Relaxed structures from a DFT study of Ni on Ga's site at the perfect basal screw dislocation in GaN (P63mc)

They can include metastable forms and reference structures, such as a clean host or a free molecule. Learned potentials proposed many of the starting structures, and made any amorphous part.

The defect in the dipole's cell (Ga287N288Ni, net moment 1 μB), relaxed in r2SCAN:
576
Lattice="16.6421 -15.5336 1.5917 16.5744 15.5336 -1.592 0 0 12.7345" pbc="T T T"
N 23.273 7.423 -0.727
Ga 10.369 8.065 -0.597
N 21.432 4.863 -0.451
N 12.211 7.439 -0.461
Ga 21.436 8.082 -0.546
N 21.436 10.037 -0.508
Ga 12.215 10.656 -0.456
Ga 12.221 5.491 -0.413
Ga 17.742 5.504 -0.352
N 17.739 7.454 -0.424
Ga 15.898 8.087 -0.4
N 15.9 10.037 -0.388
Ga 17.738 10.678 -0.396
N 15.906 4.862 -0.325
N 17.735 12.628 -0.313
Ga 15.897 13.263 -0.275
N 12.205 2.26 -0.191
N 17.73 2.273 -0.18
Ga 15.896 2.912 -0.168
N 15.933 -0.318 0.12
Ga 17.766 0.325 0.078
Ga 23.229 0.333 0.139
N 21.447 -0.338 0.169
Ga 12.241 0.315 0.17
N 3.859 2.274 0.219
Ga 29.751 2.913 0.21
N 17.767 -2.904 0.323
Ga 15.931 -2.268 0.292
N 12.244 -2.92 0.381
Ga 21.469 -2.29 0.433
N 10.429 -0.324 0.37
N 26.014 2.218 0.363
Ga 10.413 -2.267 0.523
N 10.402 -5.504 0.638
Ga 7.609 2.902 0.573
N 7.612 4.85 0.629
Ga 26.05 5.491 0.606
Ga 23.306 -4.878 0.713
N 23.291 -2.933 0.731
Ga 24.201 8.085 0.845
Ga 6.699 -4.847 0.921
Ga 24.224 2.886 0.932
N 24.218 4.839 0.913
N 27.022 -5.523 0.991
N 6.688 -2.893 0.957
Ga 9.443 5.482 0.98
N 9.431 7.433 0.979
Ga 27.037 -2.294 1.135
Ga 20.498 5.511 1.139
N 20.5 7.46 1.06
Ga 13.134 8.081 1.139
N 13.138 10.028 1.142
Ga 20.502 10.679 1.101
N 28.869 -2.932 1.246
Ga 4.852 -2.27 1.174
N 9.393 2.246 1.246
N 13.146 4.856 1.201
N 18.662 4.872 1.247
N 14.975 7.45 1.192
Ga 18.659 8.094 1.161
N 18.662 10.044 1.186
Ga 14.974 10.673 1.207
N 27.075 -0.351 1.323
Ga 6.642 0.351 1.322
N 20.468 2.274 1.313
Ga 14.98 5.5 1.254
N 14.975 12.622 1.302
Ga 18.655 13.267 1.287
N 4.835 -0.32 1.398
N 14.968 2.269 1.439
Ga 13.134 2.909 1.391
Ga 18.642 2.922 1.391
N 32.544 -0.321 1.489
Ga 1.152 0.328 1.499
Ga 28.87 0.312 1.465
N 15.009 -13.263 1.74
N 18.682 -0.317 1.704
Ga 14.998 0.32 1.691
Ga 20.501 0.339 1.692
Ga 18.678 -12.612 1.762
N 13.174 -0.324 1.776
N 28.819 2.262 1.791
N 18.696 -10.663 1.921
Ga 15.014 -10.03 1.924
N 15.007 -2.91 1.899
Ga 13.17 -2.272 1.946
Ga 18.692 -2.268 1.905
Ga 4.793 2.927 1.851
Ga 26.987 2.901 1.942
N 13.178 -10.673 1.983
Ga 20.533 -10.022 2.013
N 15.006 -8.081 1.994
Ga 18.694 -7.439 2.017
N 18.697 -5.49 2.005
Ga 15.008 -4.859 1.99
N 20.529 -2.901 2.03
Ga 9.446 0.318 1.955
N 6.588 2.241 2.036
N 20.532 -8.075 2.115
Ga 13.166 -7.447 2.054
N 13.17 -5.499 2.067
Ga 20.537 -4.854 2.09
N 24.344 -0.335 2.066
N 9.463 -8.09 2.217
Ga 9.471 -4.855 2.242
N 9.462 -2.905 2.156
N 26.994 4.851 2.157
Ga 6.662 5.491 2.212
Ga 24.237 -7.456 2.335
N 24.245 -5.503 2.326
Ga 24.258 -2.263 2.311
N 7.633 -5.494 2.487
Ga 7.64 -2.254 2.538
Ga 23.268 5.504 2.508
N 23.267 7.455 2.456
Ga 26.083 -4.871 2.565
N 23.188 2.261 2.626
N 10.387 4.848 2.611
Ga 10.364 8.079 2.584
Ga 21.429 8.099 2.636
N 26.078 -2.925 2.678
N 21.425 4.889 2.732
N 12.206 7.446 2.724
N 21.435 10.049 2.676
Ga 12.206 10.667 2.726
N 3.919 -2.902 2.765
N 7.689 -0.313 2.756
Ga 10.378 2.905 2.837
Ga 12.219 5.496 2.772
Ga 17.732 5.511 2.832
N 17.734 7.461 2.76
Ga 15.893 8.092 2.784
N 15.896 10.042 2.797
Ga 17.733 10.682 2.788
Ga 29.779 -2.275 2.864
Ga 26.058 0.306 2.893
Ga 21.389 2.941 2.863
N 15.899 4.865 2.859
N 17.727 12.632 2.871
Ga 15.887 13.266 2.911
N 29.789 -0.326 3.046
Ga 3.898 0.34 3.042
N 12.206 2.261 2.994
N 17.715 2.275 3.004
Ga 15.885 2.916 3.016
N 2.075 -0.317 3.067
Ga 31.611 0.322 3.097
N 17.76 -13.259 3.334
Ga 15.93 -12.617 3.344
N 15.916 -0.32 3.301
N 21.429 -0.309 3.348
Ga 17.739 0.328 3.261
Ga 23.208 0.393 3.35
Ga 12.242 0.317 3.355
N 3.859 2.275 3.403
Ga 29.749 2.914 3.388
N 15.938 -10.668 3.503
Ga 17.773 -10.024 3.518
N 17.766 -2.905 3.505
Ga 15.928 -2.269 3.475
N 26.002 2.256 3.525
N 21.462 -10.656 3.606
Ga 12.252 -10.032 3.596
N 17.77 -8.075 3.602
Ga 15.93 -7.442 3.586
N 15.932 -5.493 3.585
Ga 17.772 -4.854 3.586
N 12.246 -2.915 3.565
Ga 21.465 -2.264 3.62
N 10.431 -0.322 3.554
N 12.239 -8.082 3.653
Ga 21.466 -7.437 3.72
N 21.473 -5.484 3.7
Ga 12.245 -4.861 3.663
Ga 10.413 -2.266 3.706
Ga 10.401 -7.441 3.791
N 10.404 -5.491 3.821
Ga 7.609 2.904 3.756
N 7.612 4.852 3.811
Ga 26.057 5.514 3.778
N 23.301 -8.089 3.905
Ga 23.31 -4.835 3.89
N 23.3 -2.876 3.9
Ga 24.204 8.104 4.026
Ga 6.699 -4.842 4.102
N 6.689 -2.889 4.139
Ga 24.213 2.95 4.072
N 24.222 4.891 4.084
N 27.01 -5.504 4.171
Ga 9.441 5.491 4.162
N 9.426 7.445 4.16
N 20.495 7.477 4.243
Ga 27.014 -2.267 4.308
Ga 20.485 5.534 4.318
Ga 13.131 8.088 4.323
Ga 18.654 8.102 4.345
N 13.13 10.038 4.325
Ga 20.5 10.685 4.286
N 28.847 -2.919 4.427
Ga 4.852 -2.269 4.356
N 9.393 2.247 4.429
N 13.146 4.858 4.386
N 18.655 4.88 4.428
Ga 14.98 5.503 4.441
N 14.972 7.454 4.377
N 18.66 10.05 4.369
Ga 14.967 10.678 4.391
N 27.026 -0.319 4.488
Ga 6.643 0.352 4.505
N 20.447 2.287 4.494
N 14.958 12.629 4.487
Ga 18.654 13.269 4.469
N 4.837 -0.319 4.581
Ga 28.838 0.319 4.641
N 14.969 2.271 4.628
Ga 13.135 2.911 4.577
Ga 18.626 2.929 4.573
N 32.524 -0.318 4.677
Ga 1.139 0.328 4.684
N 15.006 -13.263 4.921
Ga 18.678 -12.611 4.949
N 18.649 -0.319 4.876
Ga 15.001 0.321 4.882
Ga 20.451 0.348 4.871
N 13.176 -0.322 4.963
N 28.814 2.268 4.966
Ga 4.793 2.927 5.034
N 18.697 -10.66 5.105
Ga 15.016 -10.03 5.108
N 15.008 -2.908 5.085
Ga 13.172 -2.27 5.131
Ga 18.689 -2.268 5.089
Ga 9.446 0.318 5.139
Ga 26.994 2.921 5.101
N 13.18 -10.671 5.165
Ga 20.533 -10.017 5.196
N 15.008 -8.08 5.177
Ga 13.169 -7.444 5.237
Ga 18.694 -7.437 5.202
N 18.699 -5.487 5.19
Ga 15.01 -4.857 5.175
N 20.531 -2.898 5.209
N 6.588 2.242 5.218
N 20.534 -8.067 5.297
N 13.171 -5.496 5.251
Ga 20.539 -4.848 5.273
N 9.464 -2.898 5.339
N 24.298 -0.284 5.319
N 26.996 4.868 5.33
N 9.467 -8.071 5.397
Ga 9.474 -4.846 5.426
Ga 6.661 5.49 5.392
Ga 24.232 -7.436 5.518
N 24.236 -5.473 5.51
Ga 24.244 -2.215 5.512
N 23.264 7.482 5.636
N 7.635 -5.479 5.671
Ga 26.076 -4.849 5.747
Ga 7.64 -2.253 5.722
N 23.178 2.384 5.726
Ga 23.261 5.541 5.676
N 10.386 4.849 5.791
Ga 10.362 8.085 5.765
Ga 21.424 8.107 5.823
N 3.918 -2.898 5.947
N 26.062 -2.899 5.859
N 7.689 -0.311 5.941
N 21.418 4.926 5.909
N 12.203 7.449 5.906
N 17.737 7.461 5.947
N 21.432 10.055 5.861
Ga 12.199 10.676 5.912
Ga 29.757 -2.269 6.049
Ga 10.377 2.905 6.019
Ga 21.37 2.991 6.022
N 15.905 4.865 6.044
Ga 12.218 5.498 5.954
Ga 17.738 5.51 6.022
Ga 15.895 8.092 5.968
N 15.897 10.043 5.977
Ga 17.734 10.683 5.972
Ga 26.02 0.34 6.078
N 17.729 12.633 6.052
Ga 15.889 13.267 6.089
N 2.074 -0.315 6.245
N 29.741 -0.319 6.237
Ga 3.898 0.34 6.223
N 12.204 2.262 6.178
N 17.725 2.274 6.197
Ga 15.893 2.914 6.206
Ga 31.581 0.321 6.285
Ga 23.067 0.559 6.446
N 17.754 -13.259 6.518
Ga 15.921 -12.62 6.53
N 15.928 -0.317 6.491
N 21.371 -0.311 6.48
Ga 12.242 0.317 6.541
Ga 17.76 0.325 6.464
N 3.858 2.275 6.585
Ga 29.731 2.908 6.576
N 15.934 -10.67 6.689
Ga 17.77 -10.025 6.702
N 12.247 -2.914 6.75
N 17.768 -2.903 6.691
Ga 15.931 -2.267 6.661
N 10.431 -0.322 6.739
N 26.02 2.281 6.684
N 21.462 -10.657 6.787
Ga 12.257 -10.028 6.777
N 12.242 -8.078 6.836
N 17.769 -8.076 6.784
Ga 15.929 -7.442 6.77
N 15.933 -5.493 6.769
Ga 12.247 -4.859 6.848
Ga 17.772 -4.852 6.771
Ga 21.462 -2.246 6.802
Ga 21.469 -7.432 6.903
N 21.482 -5.474 6.884
Ga 10.414 -2.266 6.892
Ga 7.608 2.903 6.938
Ga 10.406 -7.431 6.973
N 10.405 -5.485 7.005
N 7.611 4.851 6.992
Ga 26.078 5.533 6.958
N 23.3 -8.09 7.082
Ga 23.315 -4.814 7.087
N 23.317 -2.819 7.124
Ga 24.281 3.047 7.127
N 24.232 4.948 7.246
Ga 24.203 8.095 7.217
Ga 6.699 -4.842 7.289
N 6.688 -2.889 7.324
Ga 9.442 5.486 7.344
N 9.429 7.438 7.34
N 27.004 -5.495 7.351
N 20.5 7.47 7.435
Ga 4.852 -2.269 7.54
Ga 26.98 -2.258 7.501
Ga 20.499 5.525 7.516
Ga 13.133 8.085 7.503
Ga 18.658 8.099 7.532
N 13.136 10.034 7.5
Ga 20.501 10.684 7.472
N 28.824 -2.905 7.616
N 9.392 2.247 7.612
N 13.147 4.857 7.567
N 18.67 4.868 7.615
Ga 14.981 5.501 7.624
N 14.974 7.452 7.56
N 18.662 10.048 7.552
Ga 14.973 10.675 7.573
N 26.913 -0.307 7.719
Ga 6.643 0.351 7.689
N 20.489 2.26 7.671
N 14.969 12.625 7.665
Ga 18.655 13.269 7.652
N 4.836 -0.319 7.764
N 32.529 -0.318 7.846
Ga 28.783 0.313 7.846
N 14.97 2.269 7.812
Ga 13.137 2.91 7.76
Ga 18.657 2.91 7.762
Ga 1.141 0.328 7.861
N 14.991 -13.264 8.106
Ga 18.676 -12.612 8.131
N 13.178 -0.322 8.147
N 18.696 -0.316 8.075
Ga 15.003 0.32 8.067
Ga 20.555 0.298 8.117
N 28.793 2.261 8.158
Ga 4.792 2.925 8.217
N 18.695 -10.663 8.288
Ga 15.009 -10.032 8.293
N 15.009 -2.909 8.269
Ga 13.172 -2.271 8.316
Ga 18.699 -2.265 8.275
Ga 9.445 0.318 8.323
N 23.495 0.934 8.342
Ga 26.965 2.897 8.31
N 13.172 -10.676 8.352
Ga 20.532 -10.022 8.376
N 15.005 -8.082 8.362
Ga 13.166 -7.446 8.424
Ga 18.692 -7.439 8.384
N 13.17 -5.498 8.436
N 18.697 -5.491 8.372
Ga 15.009 -4.858 8.359
N 20.532 -2.907 8.387
N 6.588 2.242 8.401
N 20.532 -8.075 8.473
Ga 20.537 -4.852 8.457
N 9.463 -2.903 8.525
N 26.981 4.848 8.518
N 9.474 -8.061 8.579
Ga 9.473 -4.853 8.614
Ga 6.661 5.485 8.576
Ga 24.234 -7.454 8.695
N 24.24 -5.498 8.685
Ga 24.225 -2.257 8.812
N 23.318 2.278 8.768
N 23.27 7.446 8.83
N 7.633 -5.486 8.858
Ga 26.074 -4.865 8.937
Ga 7.64 -2.255 8.907
Ga 23.283 5.495 8.884
Ga 10.367 8.07 8.946
N 10.388 4.846 8.974
Ga 21.434 8.097 9.01
N 21.435 10.047 9.045
N 3.918 -2.899 9.132
N 26.062 -2.907 9.065
N 7.688 -0.312 9.125
N 21.45 4.853 9.092
Ga 12.22 5.494 9.137
N 12.209 7.443 9.088
N 17.738 7.454 9.129
Ga 12.214 10.66 9.093
Ga 29.772 -2.271 9.227
Ga 10.378 2.903 9.202
Ga 21.399 2.906 9.208
N 15.907 4.862 9.226
Ga 17.742 5.503 9.203
Ga 15.897 8.088 9.151
N 15.899 10.038 9.16
Ga 17.737 10.68 9.156
N 17.733 12.63 9.236
Ga 15.893 13.265 9.272
N 2.074 -0.316 9.426
N 29.774 -0.322 9.394
Ga 3.898 0.339 9.405
Ga 26.026 0.302 9.444
N 12.205 2.26 9.361
N 17.732 2.27 9.377
Ga 15.899 2.911 9.386
Ga 31.601 0.322 9.453
Ga 17.77 0.32 9.641
N 17.752 -13.26 9.699
Ga 15.919 -12.62 9.71
N 21.512 -0.355 9.718
N 15.934 -0.319 9.674
Ga 12.242 0.315 9.724
Ga 15.934 -2.269 9.844
Ni 23.731 -0.056 9.794
N 3.858 2.274 9.768
Ga 29.733 2.91 9.757
N 15.933 -10.671 9.871
Ga 17.77 -10.027 9.885
N 12.245 -2.918 9.933
N 17.77 -2.905 9.875
N 10.431 -0.324 9.922
N 26.034 2.257 9.93
N 21.46 -10.659 9.971
Ga 12.245 -10.038 9.966
N 12.236 -8.086 10.022
N 17.769 -8.079 9.968
Ga 15.929 -7.444 9.953
N 15.933 -5.494 9.953
Ga 12.244 -4.864 10.033
Ga 17.773 -4.854 9.954
Ga 21.464 -2.26 9.993
Ga 21.457 -7.455 10.086
N 21.458 -5.51 10.067
Ga 10.413 -2.267 10.075
Ga 7.608 2.901 10.122
Ga 10.398 -7.447 10.17
N 10.403 -5.497 10.195
N 7.611 4.849 10.178
Ga 26.037 5.459 10.153
N 23.3 -8.096 10.265
Ga 23.298 -4.898 10.269
N 23.273 -2.967 10.321
N 24.198 4.774 10.445
Ga 24.203 8.085 10.404
N 27.018 -5.514 10.528
Ga 6.7 -4.845 10.474
N 6.688 -2.891 10.509
Ga 24.219 2.792 10.474
Ga 9.444 5.48 10.529
N 9.436 7.43 10.526
N 20.504 7.449 10.61
Ga 4.852 -2.27 10.725
Ga 27.037 -2.281 10.7
Ga 20.509 5.499 10.693
N 14.977 7.448 10.743
Ga 13.136 8.078 10.689
Ga 18.663 8.089 10.713
N 13.141 10.025 10.688
N 18.664 10.04 10.736
Ga 20.503 10.679 10.656
N 28.867 -2.93 10.797
N 9.392 2.245 10.795
N 13.148 4.855 10.75
N 18.672 4.865 10.796
Ga 14.983 5.498 10.806
Ga 14.977 10.671 10.757
Ga 18.656 13.267 10.836
N 4.835 -0.32 10.948
N 27.115 -0.348 10.911
Ga 6.642 0.35 10.872
N 20.496 2.264 10.85
Ga 13.137 2.907 10.942
Ga 18.661 2.911 10.94
N 14.981 12.619 10.851
N 32.534 -0.318 11.027
Ga 1.147 0.328 11.044
Ga 28.89 0.319 11.029
N 14.971 2.268 10.992
Ga 15.004 0.319 11.246
Ga 20.565 0.31 11.21
N 14.994 -13.263 11.287
Ga 18.676 -12.614 11.313
N 13.178 -0.324 11.329
N 18.705 -0.313 11.257
N 28.822 2.266 11.349
Ga 4.793 2.924 11.401
N 13.172 -10.676 11.534
N 18.693 -10.665 11.471
Ga 15.009 -10.033 11.475
N 15.006 -8.083 11.545
Ga 15.009 -4.859 11.542
N 15.008 -2.91 11.452
Ga 13.171 -2.273 11.498
Ga 18.699 -2.264 11.458
Ga 9.444 0.317 11.506
Ga 26.988 2.896 11.522
Ga 20.53 -10.027 11.563
Ga 13.166 -7.45 11.606
Ga 18.691 -7.443 11.568
N 13.17 -5.501 11.619
N 18.693 -5.495 11.557
Ga 20.534 -4.862 11.64
N 20.524 -2.917 11.584
N 6.588 2.24 11.585
N 20.529 -8.082 11.664
N 9.461 -2.905 11.708
N 24.416 -0.457 11.687
N 26.986 4.845 11.715
N 9.457 -8.111 11.767
Ga 9.471 -4.854 11.797
Ga 6.661 5.482 11.762
Ga 24.238 -7.469 11.885
N 24.25 -5.521 11.877
Ga 24.276 -2.347 11.909
N 7.633 -5.495 12.041
Ga 26.095 -4.897 12.12
Ga 7.639 -2.255 12.09
Ga 23.277 5.461 12.06
N 26.107 -2.963 12.241
N 23.212 2.216 12.183
N 10.388 4.845 12.16
N 3.919 -2.903 12.316
N 7.687 -0.313 12.308
Ga 29.787 -2.278 12.415
Ga 10.377 2.902 12.386
Ga 21.41 2.913 12.412
Ga 26.089 0.252 12.491
N 2.075 -0.317 12.611
N 29.812 -0.33 12.599
Ga 3.899 0.339 12.59
Ga 31.625 0.321 12.648
N 17.755 -13.26 12.883
Ga 15.923 -12.619 12.892
N 15.934 -10.67 13.053
Ga 12.246 -10.037 13.149
Ga 17.77 -10.027 13.069
Ga 15.929 -7.443 13.137
N 15.932 -5.494 13.136
Ga 17.771 -4.854 13.137
N 21.461 -10.661 13.157
N 12.236 -8.087 13.204
N 17.768 -8.078 13.154
Ga 12.242 -4.867 13.215
Ga 10.395 -7.457 13.344
Ga 21.462 -7.451 13.271
N 21.466 -5.502 13.252
N 23.3 -8.1 13.455
